* zinc-blende aluminum phosphide, tungsten incorporated on the aluminum sublattice (W_Al), q = +1, S = 2/2, without phonon–carrier scattering, n_def = 1×10²⁰ cm⁻³: HSE06 (partly with r2SCAN force constants) + T-matrix and Boltzmann transport (remark: the same calculation in r2SCAN missed its lab check on dopants that give free carriers; the defect's scattering is probably a little low; leaves out scattering by the defect's spin or reorientation) phonon thermal conductivity kph at 300 K for a Casimir length of 20 nm 10.3 W/m-K, phonon thermal conductivity kph at 300 K for a Casimir length of 100 nm 18.9 W/m-K, phonon thermal conductivity kph at 300 K for a Casimir length of 1000 nm 26.8 W/m-K
* β-silicon nitride, interstitial zinc (Zn_i), charge state +2, free-carrier scattering neglected, defect concentration 1 × 10²⁰ cm⁻³, directionally averaged: HSE06 (partly with r2SCAN force constants) + T-matrix and Boltzmann transport (remark: the same calculation in r2SCAN missed its lab check on dopants that give free carriers; the defect's scattering is probably a little low; this method makes the pure crystal's conductivity far too high; rough, as an atom is too loosely held to be harmonic) κL (300 K, massless defect, IFC perturbation only) 147 W/m-K
* 4H-SiC (P63mc), Sn on C's site, 4H polytype, hexagonal (h) C site, charge +1, 1 unpaired electron, no free-carrier scattering, 1e20 defects/cm³, averaged over directions: r2SCAN + T-matrix and Boltzmann transport (remark: this method missed its lab check on dopants that give free carriers; leaves out scattering by the defect's spin or reorientation; rough, as its electronic state depends on the k-points) κ_lat at 300 K with the defects modeled as pure mass disorder 157 W/m-K
* aluminum antimonide (AlSb), boron incorporated on the antimony sublattice (B_Sb), charge -2, defect conc. 1E20 cm-3, w/o free-carrier scattering: PBEsol (partly with r2SCAN force constants) + T-matrix and Boltzmann transport (remark: the same calculation in r2SCAN missed its lab check on dopants that give free carriers; the defect's scattering is probably a little low) phonon thermal conductivity at 300 K with defect-induced force-constant changes but no mass difference 28.2 W/m-K
* carbon (C) (Fd-3m), interstitial tungsten (W_i), neutral point defects, number density 1·10²⁰ cm⁻³: PBEsol (partly with r2SCAN force constants) + T-matrix and Boltzmann transport (remark: the same calculation in r2SCAN missed its lab check; from a small supercell, whose images affect the defect strongly) phonon thermal conductivity kph at 300 K for a Casimir length of 20 nm 58.0 W/m-K, phonon thermal conductivity kph at 300 K for a Casimir length of 100 nm 139 W/m-K, phonon thermal conductivity kph at 300 K for a Casimir length of 1000 nm 228 W/m-K
* aluminum nitride (AlN), lithium incorporated on the aluminum sublattice (Li_Al), charge state -2, free-carrier scattering neglected, defect concentration 1 × 10²⁰ cm⁻³, directionally averaged: PBEsol (partly with r2SCAN force constants) + T-matrix and Boltzmann transport (remark: the same calculation in r2SCAN missed its lab check on dopants that give free carriers) κ_lat at 300 K with the defects modeled as pure mass disorder 259 W/m-K
* argutite (germania), aluminum incorporated on the germanium sublattice (Al_Ge), charge state -1, free-carrier scattering neglected, defect concentration 1 × 10²⁰ cm⁻³, directionally averaged: r2SCAN + T-matrix and Boltzmann transport (remark: this method missed its lab check on dopants that give free carriers) κ_lat at 300 K with the defects modeled as pure mass disorder 50.3 W/m-K
* magnesium oxide (MgO), arsenic incorporated on the magnesium sublattice (As_Mg), charge +3, defect conc. 1E20 cm-3, w/o free-carrier scattering: r2SCAN + T-matrix and Boltzmann transport (remark: this method missed its lab check on dopants that give free carriers; the defect's scattering is probably a little low) phonon thermal conductivity at 300 K with defect-induced force-constant changes but no mass difference 43.3 W/m-K
* silicon (Si), nickel at a substitutional site (Ni_Si), neutral charge state: r2SCAN + T-matrix and Boltzmann transport (remark: this method missed its lab check; the change in the bonds probably reaches beyond the atoms calculated; rough, as it's largely extrapolated to long waves; rough, as its electronic state depends on the k-points; rough, as an atom is too loosely held to be harmonic) κ_lat(300 K) at a defect concentration of 1×10²¹ cm⁻³ 8.81 W/m-K
* α-Al2O3 (R-3c), Co on Al's site, charge -1, 3 unpaired electrons, no free-carrier scattering, averaged over directions: HSE06 (partly with r2SCAN force constants) + T-matrix and Boltzmann transport (remark: the same calculation in r2SCAN missed its lab check on dopants that give free carriers; the defect's scattering is probably a little low; leaves out scattering by the defect's spin or reorientation) κ_lat(300 K) at a defect concentration of 1×10¹⁷ cm⁻³ 37.3 W/m-K, lattice thermal conductivity κL (300 K, 1e18 defects/cm³) 37.2 W/m-K, κ_lat(300 K) at a defect concentration of 1×10¹⁹ cm⁻³ 36.5 W/m-K, κ_latt(300 K) at a defect concentration of 1×10²⁰ cm⁻³ 31.4 W/m-K, κ_lat(300 K) at a defect concentration of 1×10²¹ cm⁻³ 19.4 W/m-K
* zinc-blende GeSi (F-43m), vanadium incorporated on the germanium sublattice, ordered cell, defect charge -1, 2S = 2, no phonon scattering by free carriers: PBEsol (partly with r2SCAN force constants) + T-matrix and Boltzmann transport (remark: the same calculation in r2SCAN missed its lab check on dopants that give free carriers; leaves out scattering by the defect's spin or reorientation; from a small supercell, whose images affect the defect strongly; the real, disordered material conducts heat much less well) κ_lat(300 K) at a defect concentration of 1×10¹⁷ cm⁻³ 108 W/m-K, lattice thermal conductivity κL (300 K, 1e18 defects/cm³) 105 W/m-K, κ_lat(300 K) at a defect concentration of 1×10¹⁹ cm⁻³ 86.4 W/m-K, κ_latt(300 K) at a defect concentration of 1×10²⁰ cm⁻³ 45.4 W/m-K, κ_lat(300 K) at a defect concentration of 1×10²¹ cm⁻³ 17.4 W/m-K
* gallium nitride (GaN), tungsten incorporated on the gallium sublattice (W_Ga), charge state +3, free-carrier scattering neglected, defect concentration 1 × 10²⁰ cm⁻³, directionally averaged: PBEsol (partly with r2SCAN force constants) + T-matrix and Boltzmann transport (remark: the same calculation in r2SCAN missed its lab check on dopants that give free carriers; the defect's scattering is probably a little low; from a small supercell, whose images affect the defect strongly) phonon thermal conductivity kph at 300 K for a Casimir length of 20 nm 13.3 W/m-K, phonon thermal conductivity kph at 300 K for a Casimir length of 100 nm 24.7 W/m-K, phonon thermal conductivity kph at 300 K for a Casimir length of 1000 nm 43.7 W/m-K
* bixbyite In2O3 (Ia-3), interstitial Mg, charge +2, no free-carrier scattering: r2SCAN + T-matrix and Boltzmann transport (remark: this method missed its lab check on dopants that give free carriers; the defect's scattering is probably a little low) κ_lat(300 K) at a defect concentration of 1×10¹⁷ cm⁻³ 13.4 W/m-K, lattice thermal conductivity κL (300 K, 1e18 defects/cm³) 13.4 W/m-K, κ_lat(300 K) at a defect concentration of 1×10¹⁹ cm⁻³ 13.2 W/m-K, κ_latt(300 K) at a defect concentration of 1×10²⁰ cm⁻³ 11.5 W/m-K, κ_lat(300 K) at a defect concentration of 1×10²¹ cm⁻³ 7.56 W/m-K
* indium gallium zinc oxide (ZnInGaO4) (R3m), cobalt incorporated on the gallium sublattice (Co_Ga), ordered configuration, charge state 0, spin S = 2/2, n_def = 1 × 10²⁰ cm⁻³: r2SCAN + T-matrix and Boltzmann transport (remark: this method missed its lab check; leaves out scattering by the defect's spin or reorientation; the real, disordered material conducts heat much less well) in-plane (⊥ c) lattice thermal conductivity at 300 K 26.7 W/m-K, phonon thermal conductivity parallel to the c-axis at T = 300 K 19.5 W/m-K
* beta-gallium(III) oxide, phosphorus incorporated on the oxygen sublattice (P_O), 3-fold O site (bonded to 2 tetrahedral Ga), q = +1, off-site P, without phonon–carrier scattering, defect density 1e20 cm⁻³, orientational average: PBEsol (partly with r2SCAN force constants) + T-matrix and Boltzmann transport (remark: the same calculation in r2SCAN missed its lab check on dopants that give free carriers; the defect's scattering is probably a little low) phonon thermal conductivity kph at 300 K for a Casimir length of 20 nm 4.79 W/m-K, phonon thermal conductivity kph at 300 K for a Casimir length of 100 nm 7.36 W/m-K, phonon thermal conductivity kph at 300 K for a Casimir length of 1000 nm 11.1 W/m-K
* m-hafnia, phosphorus incorporated on the oxygen sublattice (P_O), 3-fold O site, q = +5, relaxed to an off-site P_i–V_O-like geometry, no phonon–carrier scattering, defect density 1e20 cm⁻³, isotropic average: r2SCAN + T-matrix and Boltzmann transport (remark: this method missed its lab check on dopants that give free carriers; the host's anharmonic force constants fit less well than usual) κ_lat at 300 K with the defects modeled as pure mass disorder 12.9 W/m-K
* rutile tin dioxide, titanium incorporated on the tin sublattice (Ti_Sn), neutral defects, 1 × 10²⁰ cm⁻³, directionally averaged: PBEsol (partly with r2SCAN force constants) + T-matrix and Boltzmann transport (remark: the same calculation in r2SCAN missed its lab check) κ_lat at 300 K with the defects modeled as pure mass disorder 34.5 W/m-K, phonon thermal conductivity at 300 K with defect-induced force-constant changes but no mass difference 34.2 W/m-K
* bromellite (beryllium oxide), carbon incorporated on the beryllium sublattice (C_Be), charge state +2, free-carrier scattering neglected, defect concentration 1 × 10²⁰ cm⁻³, directionally averaged: r2SCAN + T-matrix and Boltzmann transport (remark: this method missed its lab check on dopants that give free carriers; the defect's scattering is probably a little low) phonon thermal conductivity at 300 K with defect-induced force-constant changes but no mass difference 178 W/m-K
* zinc oxide (ZnO), titanium incorporated on the zinc sublattice (Ti_Zn), charge state +2, free-carrier scattering neglected, defect concentration 1 × 10²⁰ cm⁻³, directionally averaged: r2SCAN + T-matrix and Boltzmann transport (remark: this method missed its lab check on dopants that give free carriers) κ_lat at 300 K with the defects modeled as pure mass disorder 47.0 W/m-K
* zinc-blende GaAs (F-43m), interstitial Mo, neutral, 1e20 defects/cm³: HSE06 (partly with r2SCAN force constants) + T-matrix and Boltzmann transport (remark: the same calculation in r2SCAN missed its lab check; from a small supercell, whose images affect the defect strongly) κL (300 K, massless defect, IFC perturbation only) 25.6 W/m-K
* indium phosphide (InP), ruthenium incorporated on the indium sublattice (Ru_In), charge +1, defect conc. 1E20 cm-3, w/o free-carrier scattering: r2SCAN + T-matrix and Boltzmann transport (remark: this method missed its lab check on dopants that give free carriers; the defect's scattering is probably a little low) phonon thermal conductivity kph at 300 K for a Casimir length of 20 nm 3.89 W/m-K, phonon thermal conductivity kph at 300 K for a Casimir length of 100 nm 8.86 W/m-K, phonon thermal conductivity kph at 300 K for a Casimir length of 1000 nm 19.5 W/m-K
* germanium (Ge), arsenic at a substitutional site (As_Ge), charge +1, defect conc. 1E20 cm-3, w/o free-carrier scattering: PBEsol (partly with r2SCAN force constants) + T-matrix and Boltzmann transport (remark: the same calculation in r2SCAN missed its lab check on dopants that give free carriers; the host's gap nearly or wholly closes in this functional) phonon thermal conductivity kph at 300 K for a Casimir length of 20 nm 7.01 W/m-K, phonon thermal conductivity kph at 300 K for a Casimir length of 100 nm 15.2 W/m-K, phonon thermal conductivity kph at 300 K for a Casimir length of 1000 nm 28.6 W/m-K
* gallium phosphide (GaP), copper incorporated on the gallium sublattice (Cu_Ga), charge -2, defect conc. 1E20 cm-3, w/o free-carrier scattering: r2SCAN + T-matrix and Boltzmann transport (remark: this method missed its lab check on dopants that give free carriers; the change in the bonds probably reaches beyond the atoms calculated) κ_lat at 300 K with the defects modeled as pure mass disorder 102 W/m-K
* zinc-blende AlAs (F-43m), interstitial Zn, charge +2, no free-carrier scattering, 1e20 defects/cm³: r2SCAN + T-matrix and Boltzmann transport (remark: this method missed its lab check on dopants that give free carriers; the defect's scattering is probably a little low) κL (300 K, massless defect, IFC perturbation only) 54.0 W/m-K
* indium arsenide (InAs), hafnium incorporated on the indium sublattice (Hf_In), charge +1, defect conc. 1E20 cm-3, w/o free-carrier scattering: PBEsol (partly with r2SCAN force constants) + T-matrix and Boltzmann transport (remark: the same calculation in r2SCAN missed its lab check on dopants that give free carriers; the host's gap nearly or wholly closes in this functional) κ_lat at 300 K with the defects modeled as pure mass disorder 17.0 W/m-K